[r²SCAN+rVV10] Y5SbTe4 (space group I4/m, #87): modulus of rigidity (G) = 30 GPa, Young's modulus of elasticity = 78 GPa
[r²SCAN] Ga24MoB7N32 (space group P1, #1): mass density = 5.71 g/cm³, energy above the lowest-energy combination of other phases = 240 meV atom⁻¹, cohesion energy = 4.79 eV per atom
[HSE06] InAlSe3 (space group P61, #169): computed direct gap E_g^dir = 2.72 eV, bandgap calculated with spin–orbit coupling (SOC) = 2.58 eV
[r²SCAN] (210)-oriented Ca7Ge3N2 surface (space group I4/mmm, #139): work function Φ = 2.27 eV